First-principles data

C10H18CuN2O8 (space group P21/c) by r2SCAN+rVV10 => average N Bader charge -1.31 e, average H Bader charge 0.19 e, average Cu Bader charge 1.30 e, average C Bader charge 0.78 e, average O Bader charge -1.24 e
Ce₃Pd₄Si₄ (space group Immm) by DFT (r2SCAN) => average Ce Bader charge 1.58 e, average Pd Bader charge -0.98 e, average Si Bader charge -0.20 e
SrIn2Ge2 (space group P-3m1) by DFT (r2SCAN) => average Sr Bader charge 1.40 e, average In Bader charge 0.37 e, average Ge Bader charge -1.07 e
hexagonal perovskite Ba₅Ta₄O₁₅ by DFT (r2SCAN) => average Ba Bader charge 1.61 e, average Ta Bader charge 2.93 e, average O Bader charge -1.32 e
Rb3KO2 (space group C2/m) by r2SCAN+rVV10 => average Rb Bader charge 0.75 e, average K Bader charge 0.77 e, average O Bader charge -1.51 e
Na₃MnV₂Se₆ (space group C2/m) by DFT (r2SCAN) => average Na Bader charge 0.85 e, average Mn Bader charge 1.22 e, average V Bader charge 1.40 e, average Se Bader charge -1.10 e
CoAlCr₄S₈ (space group F-43m) by DFT (r2SCAN) => average Co Bader charge 0.78 e, average Al Bader charge 2.34 e, average Cr Bader charge 1.40 e, average S Bader charge -1.09 e
YNi₄Cu (space group P-6m2) by DFT (r2SCAN) => average Y Bader charge 1.74 e, average Ni Bader charge -0.36 e, average Cu Bader charge -0.29 e
Y₄Rh₃Cu (space group P4/mmm) by DFT (r2SCAN) => average Y Bader charge 1.59 e, average Rh Bader charge -1.74 e, average Cu Bader charge -1.14 e
C16H13Br2NO (space group P21/m) by r2SCAN+rVV10 => average C Bader charge 0.10 e, average H Bader charge 0.09 e, average O Bader charge -1.21 e, average N Bader charge -1.29 e, average Br Bader charge -0.08 e
Sr₂GaGeP (space group P2₁/m) by r2SCAN+rVV10 => average Sr Bader charge 1.42 e, average Ga Bader charge 0.06 e, average Ge Bader charge -1.26 e, average P Bader charge -1.63 e
ScAlSi (space group P-62m) by DFT (r2SCAN) => average Sc Bader charge 1.42 e, average Al Bader charge 1.27 e, average Si Bader charge -2.69 e